First-principles data

Q: What does PET-OMAD-S (machine-learned potential) give for InGa$_{3}$As$_{2}$N$_{2}$ [Pm, No. 6]?
A: The longitudinal speed of sound in a polycrystal is 4.966 km/s, the transverse speed of sound in a polycrystal is 2.574 km/s and the elastic Debye temperature is 331.2 K.

Q: What does DFT-PBEsol give for TaTi2W3 [P4/mmm]?
A: The lowest optical phonon at the zone centre (negative if imaginary) is 61.96 cm⁻¹, the resistivity from phonons at 300 K (in the basal plane) is 17.98 μΩ cm, the resistivity from phonons at 300 K (along c) is 21.75 μΩ cm, the electron-phonon coupling constant λ is 1.006 and the electrons' mean free path at 300 K is 3.074 nm.

Q: What does DFT (r2SCAN) give for Ni$_{3}$Zn$_{3}$Si [R$\bar{3}$m, No. 166]?
A: The resistivity from phonons at 300 K (in the basal plane) is 20.97 μΩ cm, the resistivity from phonons at 300 K (along c) is 17.04 μΩ cm, the electron-phonon coupling constant λ is 0.451 and the electrons' mean free path at 300 K is 5.526 nm.

Q: What does DFT (LDA) give for Cs$_{3}$Na$_{3}$As$_{2}$ [R$\bar{3}$m, No. 166]?
A: The formation energy is -0.4 eV/atom.